First-principles data

With r²SCAN+rVV10, we obtain for K6Na3AlSb4 [P63/mmc] a density-of-states mass of conduction electrons of 0.27 m₀, a N<sub>C</sub> (300 K) of 3.5e+18 per cm³, an energy distance from the lowest conduction band to the next of 0.20 eV, a hole effective mass of 1.0 m₀, a m<sub>h</sub>* (DOS) of 3.1 m₀ and a valence band effective density of states N<sub>v</sub> at 300 K of 1.4e+20 per cm³.

With r2SCAN meta-GGA, we obtain for Na3Sr(CO3)(PO4) [P21] a density-of-states mass of conduction electrons of 0.57 m₀, a N<sub>C</sub> (300 K) of 1.1e+19 per cm³, an energy distance from the lowest conduction band to the next of 1.11 eV, a hole effective mass of 5.5 m₀, a m<sub>h</sub>* (DOS) of 8.3 m₀ and a valence band effective density of states N<sub>v</sub> at 300 K of 6e+20 per cm³.

With r2SCAN meta-GGA, we obtain for NiAs-type MnSe [P63/mmc] a density-of-states mass of conduction electrons of 3.1 m₀, a N<sub>C</sub> (300 K) of 1.4e+20 per cm³, a spacing of the two lowest conduction bands in the spin channel of the CBM of 1.04 eV, a hole effective mass of 0.39 m₀, a m<sub>h</sub>* (DOS) of 0.78 m₀ and a valence band effective density of states N<sub>v</sub> at 300 K of 1.7e+19 per cm³.

Calculations on CeBa<sub>2</sub>KF<sub>8</sub> [I-4m2] with r²SCAN+U yield a density-of-states mass of conduction electrons of 41 m₀, a N<sub>C</sub> (300 K) of 6.7e+21 per cm³, a spacing of the two lowest conduction bands in the spin channel of the CBM of 0.00 eV, an energy separation to the opposite-spin conduction band minimum of 0.84 eV, a m<sub>h</sub>* (DOS) of 25 m₀ and a valence band effective density of states N<sub>v</sub> at 300 K of 3.1e+21 per cm³.

Calculations on C<sub>38</sub>H<sub>30</sub>CuN<sub>4</sub>O<sub>4</sub> [P-1] with r²SCAN+rVV10 yield a density-of-states mass of conduction electrons of 8.5 m₀, a N<sub>C</sub> (300 K) of 6.2e+20 per cm³, a spacing of the two lowest conduction bands in the spin channel of the CBM of 0.38 eV, an energy separation to the opposite-spin conduction band minimum of 0.37 eV, a hole effective mass of 24 m₀ and a m<sub>h</sub>* (DOS) of 9.1 m₀.

With r2SCAN meta-GGA, we obtain for GaAuS<sub>2</sub> [Cc] a density-of-states mass of conduction electrons of 0.67 m₀, a N<sub>C</sub> (300 K) of 1.4e+19 per cm³, an energy distance from the lowest conduction band to the next of 0.00 eV, a hole effective mass of 0.47 m₀, a m<sub>h</sub>* (DOS) of 0.61 m₀ and a valence band effective density of states N<sub>v</sub> at 300 K of 1.2e+19 per cm³.

With r²SCAN+rVV10, we obtain for Sr3Y2UP6 [C2/m] a density-of-states mass of conduction electrons of 9.0 m₀, a N<sub>C</sub> (300 K) of 6.8e+20 per cm³, an energy distance from the lowest conduction band to the next of 0.15 eV, a hole effective mass of 1.4 m₀, a m<sub>h</sub>* (DOS) of 3.6 m₀ and a valence band effective density of states N<sub>v</sub> at 300 K of 1.7e+20 per cm³.

With r²SCAN+rVV10, we obtain for CsGeClF<sub>2</sub> [P2<sub>1</sub>/m] a density-of-states mass of conduction electrons of 3.4 m₀, a N<sub>C</sub> (300 K) of 1.6e+20 per cm³, an energy distance from the lowest conduction band to the next of 0.38 eV, a hole effective mass of 1.1 m₀, a m<sub>h</sub>* (DOS) of 3.7 m₀ and a valence band effective density of states N<sub>v</sub> at 300 K of 1.8e+20 per cm³.

Calculations on C6H6N2O2 [P21/c] with r²SCAN+rVV10 yield a density-of-states mass of conduction electrons of 7.0 m₀, a N<sub>C</sub> (300 K) of 4.7e+20 per cm³, an energy distance from the lowest conduction band to the next of 0.00 eV, a hole effective mass of 2.6 m₀, a m<sub>h</sub>* (DOS) of 2.9 m₀ and a valence band effective density of states N<sub>v</sub> at 300 K of 1.2e+20 per cm³.

Calculations on WN<sub>2</sub> (tungsten dinitride) [Fd-3m] with r2SCAN meta-GGA yield a density-of-states mass of conduction electrons of 0.37 m₀, a N<sub>C</sub> (300 K) of 5.6e+18 per cm³, an energy distance from the lowest conduction band to the next of 0.00 eV, a hole effective mass of 0.44 m₀, a m<sub>h</sub>* (DOS) of 4.1 m₀ and a valence band effective density of states N<sub>v</sub> at 300 K of 2.1e+20 per cm³.

With r²SCAN+rVV10, we obtain for ScNaRb<sub>2</sub>Cl<sub>6</sub> [Fm-3m] a density-of-states mass of conduction electrons of 12 m₀, a N<sub>C</sub> (300 K) of 1.1e+21 per cm³, an energy distance from the lowest conduction band to the next of 0.00 eV, a hole effective mass of 2.1 m₀, a m<sub>h</sub>* (DOS) of 8.2 m₀ and a valence band effective density of states N<sub>v</sub> at 300 K of 5.9e+20 per cm³.

Calculations on C<sub>12</sub>H<sub>14</sub>Cl<sub>2</sub>N<sub>2</sub>Zn [C2/c] with r²SCAN+rVV10 yield a density-of-states mass of conduction electrons of 3.8 m₀, a N<sub>C</sub> (300 K) of 1.9e+20 per cm³, an energy distance from the lowest conduction band to the next of 0.00 eV, a hole effective mass of 4.5 m₀, a m<sub>h</sub>* (DOS) of 6.7 m₀ and a valence band effective density of states N<sub>v</sub> at 300 K of 4.4e+20 per cm³.